{"formula": "amorphous Ga2O3", "case": "Ga atom (bonded to 5 O; 3.93 Å from the defect) at interstitial H (charge -1; as H on metal; nearest metals Ga at 1.6 Å, Ga at 2.3 Å, Ga at 3.0 Å, Ga at 3.1 Å and Ga at 3.2 Å)", "xc": "HSE06 on r²SCAN geometries", "remark": "such values missed their lab check; a learned potential made the glass; usually not the lowest form at this charge", "⁷¹Ga quadrupole coupling C_Q (eQV_zz/h) [MHz]": -25.6}
{"formula": "amorphous Ga-Zn-O with Ga:Zn = 1:1", "case": "Ga atom (bonded to 4 O at 1.82 to 1.87 Å), sample 3, generated by quenching, no defect introduced", "xc": "r2SCAN meta-GGA", "remark": "such values missed their lab check; a learned potential made the glass; the sign means little, as η is near 1", "⁷¹Ga quadrupole coupling C_Q (eQV_zz/h) [MHz]": 12.3, "electric-field-gradient (EFG) asymmetry η": 0.94}
{"formula": "amorphous In-Ga-O with In:Ga = 1:2", "case": "Ga atom (with a share of the trapped electrons; neighbours O at 1.83, 1.92 and 1.98 Å; nearest metal Ga at 2.47 Å; 1.69 Å from the defect) at an O vacancy (charge 0; the missing O was bonded to 2 Ga; nearest metals Ga at 1.6 Å, Ga at 1.7 Å, Ga at 2.6 Å, In at 3.3 Å and In at 3.5 Å)", "xc": "HSE06 on r²SCAN geometries", "remark": "such values missed their lab check; a learned potential made the glass; the sign means little, as η is near 1", "⁷¹Ga quadrupole coupling C_Q (eQV_zz/h) [MHz]": 26.7, "electric-field-gradient (EFG) asymmetry η": 0.90}
{"formula": "amorphous Ga-Zn oxide (Ga:Zn = 2:1)", "case": "Ga atom (bonded to 4 O at 1.82 to 1.87 Å), defect-free, quenched sample 6", "xc": "r2SCAN meta-GGA", "remark": "such values missed their lab check; a learned potential made the glass", "⁷¹Ga quadrupole coupling C_Q (eQV_zz/h) [MHz]": 19.6, "electric-field-gradient (EFG) asymmetry η": 0.68}